Calculated properties

MgRhIr2B (P4/mmm) by r2SCAN meta-GGA => interband ε2 (0.5 eV) 25, interband ε2 (0.75 eV) 24, interband ε2 (1 eV) 25, interband ε2 (1.25 eV) 16, interband ε2 (1.5 eV) 16, interband ε2 (2 eV) 25
Ba3Pd2Sn3 (Cmcm) by r2SCAN meta-GGA => interband ε2 (0.5 eV) 29, interband ε2 (0.75 eV) 24, interband ε2 (1 eV) 21, interband ε2 (1.25 eV) 18, interband ε2 (1.5 eV) 17, interband ε2 (2 eV) 14
Y2Ir3Al (R-3m, no. 166) by r2SCAN meta-GGA => interband ε2 (0.5 eV) 50, interband ε2 (0.75 eV) 39, interband ε2 (1 eV) 37, interband ε2 (1.25 eV) 33, interband ε2 (1.5 eV) 25, interband ε2 (2 eV) 19
V3CP (Pnma, no. 62) by r2SCAN meta-GGA => interband ε2 (0.5 eV) 99, interband ε2 (0.75 eV) 63, interband ε2 (1 eV) 52, interband ε2 (1.25 eV) 39, interband ε2 (1.5 eV) 31, interband ε2 (2 eV) 23
CaYNi2Al4 (Amm2, no. 38) by r2SCAN meta-GGA => interband ε2 (0.5 eV) 66, interband ε2 (0.75 eV) 35, interband ε2 (1 eV) 23, interband ε2 (1.25 eV) 18, interband ε2 (1.5 eV) 18, interband ε2 (2 eV) 16
Sr3Mg11 (Immm, no. 71) by r2SCAN meta-GGA => interband ε2 (3 eV) 4.3, interband ε2 (5 eV) 1.4
PdAl2 (Fm-3m, no. 225) by r2SCAN meta-GGA => interband ε2 (0.5 eV) 36, interband ε2 (0.75 eV) 24, interband ε2 (1 eV) 15, interband ε2 (1.25 eV) 6.6, interband ε2 (1.5 eV) 3.9, interband ε2 (2 eV) 2.0
NiPd3Se8 (C2/m, no. 12) by r2SCAN+rVV10 => interband ε2 (3 eV) 9.0, interband ε2 (5 eV) 2.8
Zr12AgIn3 (P4/mmm, no. 123) by r2SCAN meta-GGA => interband ε2 (0.5 eV) 67, interband ε2 (0.75 eV) 70, interband ε2 (1 eV) 51, interband ε2 (1.25 eV) 40, interband ε2 (1.5 eV) 31, interband ε2 (2 eV) 19
BaPd4BiAs2 (P4/mmm, no. 123) by r2SCAN meta-GGA => interband ε2 (0.5 eV) 28, interband ε2 (0.75 eV) 27, interband ε2 (1 eV) 28, interband ε2 (1.25 eV) 25, interband ε2 (1.5 eV) 24, interband ε2 (2 eV) 9.9
Ag3ZnGa12 (P4/mmm, no. 123) by r2SCAN meta-GGA => interband ε2 (0.5 eV) 98, interband ε2 (0.75 eV) 52, interband ε2 (1 eV) 55, interband ε2 (1.25 eV) 52, interband ε2 (1.5 eV) 43, interband ε2 (2 eV) 22
Ba2Ru4Ge3As (Amm2, no. 38) by r2SCAN meta-GGA => interband ε2 (3 eV) 11, interband ε2 (5 eV) 5.9
Zr4AuInC2 (P-6m2) by r2SCAN meta-GGA => interband ε2 (3 eV) 14, interband ε2 (5 eV) 9.5
La2MgNi3Sn4 (P-4m2, no. 115) by r2SCAN meta-GGA => interband ε2 (3 eV) 11, interband ε2 (5 eV) 8.5
Nb2BAs (P63/mmc, no. 194) by r2SCAN meta-GGA => interband ε2 (0.5 eV) 45, interband ε2 (0.75 eV) 43, interband ε2 (1 eV) 38, interband ε2 (1.25 eV) 33, interband ε2 (1.5 eV) 26, interband ε2 (2 eV) 15
BaNiZnGa2 (P4/mmm) by r2SCAN meta-GGA => interband ε2 (0.5 eV) 27, interband ε2 (0.75 eV) 23, interband ε2 (1 eV) 31, interband ε2 (1.25 eV) 29, interband ε2 (1.5 eV) 21, interband ε2 (2 eV) 30
Y2Ni3GaSn4 (P-4m2, no. 115) by r2SCAN meta-GGA => interband ε2 (0.5 eV) 43, interband ε2 (0.75 eV) 27, interband ε2 (1 eV) 20, interband ε2 (1.25 eV) 18, interband ε2 (1.5 eV) 20, interband ε2 (2 eV) 20
Ca3LaTe4 (I4/mmm, no. 139) by r2SCAN+rVV10 => interband ε2 (0.5 eV) 0.18, interband ε2 (0.75 eV) 0.56, interband ε2 (1 eV) 0.81, interband ε2 (1.25 eV) 0.97, interband ε2 (1.5 eV) 1.3, interband ε2 (2 eV) 0.45
La2Ag3InGa4 (P-4m2, no. 115) by r2SCAN meta-GGA => interband ε2 (3 eV) 12, interband ε2 (5 eV) 6.4
CaRu2B2 (I4/mmm) by r2SCAN meta-GGA => interband ε2 (3 eV) 9.1, interband ε2 (5 eV) 9.1
Er7Ni2Te2 (Imm2, no. 44) by r2SCAN meta-GGA => interband ε2 (0.5 eV) 42, interband ε2 (0.75 eV) 30, interband ε2 (1 eV) 26, interband ε2 (1.25 eV) 21, interband ε2 (1.5 eV) 20, interband ε2 (2 eV) 12
ScHfCu2Sn2 (P3m1, no. 156) by r2SCAN meta-GGA => interband ε2 (0.5 eV) 14, interband ε2 (0.75 eV) 15, interband ε2 (1 eV) 20, interband ε2 (1.25 eV) 19, interband ε2 (1.5 eV) 21, interband ε2 (2 eV) 23
Mg8Ag2In (Imm2) by r2SCAN meta-GGA => interband ε2 (0.5 eV) 128, interband ε2 (0.75 eV) 55, interband ε2 (1 eV) 44, interband ε2 (1.25 eV) 55, interband ε2 (1.5 eV) 45, interband ε2 (2 eV) 19
LaY5In6 (Immm, no. 71) by r2SCAN meta-GGA => interband ε2 (3 eV) 11, interband ε2 (5 eV) 5.0
CaPt5B2 (Immm) by r2SCAN meta-GGA => interband ε2 (3 eV) 15, interband ε2 (5 eV) 6.3
Mg8PtSi2 (C2/m, no. 12) by r2SCAN meta-GGA => interband ε2 (0.5 eV) 40, interband ε2 (0.75 eV) 31, interband ε2 (1 eV) 30, interband ε2 (1.25 eV) 38, interband ε2 (1.5 eV) 34, interband ε2 (2 eV) 31
Ru6ZnSi5 (Immm, no. 71) by r2SCAN meta-GGA => interband ε2 (0.5 eV) 30, interband ε2 (0.75 eV) 9.2, interband ε2 (1 eV) 4.3, interband ε2 (1.25 eV) 2.6, interband ε2 (1.5 eV) 3.2, interband ε2 (2 eV) 7.2
HoFe2Ge2 (I4/mmm, no. 139) by r2SCAN meta-GGA => interband ε2 (0.5 eV) 28, interband ε2 (0.75 eV) 27, interband ε2 (1 eV) 28, interband ε2 (1.25 eV) 25, interband ε2 (1.5 eV) 24, interband ε2 (2 eV) 15
FePd5 (P-62m, no. 189) by r2SCAN meta-GGA => interband ε2 (0.5 eV) 71, interband ε2 (0.75 eV) 72, interband ε2 (1 eV) 56, interband ε2 (1.25 eV) 42, interband ε2 (1.5 eV) 36, interband ε2 (2 eV) 22
La2Pd3Al4Ge (P-4m2, no. 115) by r2SCAN meta-GGA => interband ε2 (0.5 eV) 91, interband ε2 (0.75 eV) 53, interband ε2 (1 eV) 31, interband ε2 (1.25 eV) 21, interband ε2 (1.5 eV) 21, interband ε2 (2 eV) 18
MgHfCo2 (Fm-3m, no. 225) by r2SCAN meta-GGA => interband ε2 (3 eV) 13, interband ε2 (5 eV) 9.0
CaAuCdIn (Cmc21, no. 36) by r2SCAN meta-GGA => interband ε2 (3 eV) 14, interband ε2 (5 eV) 3.4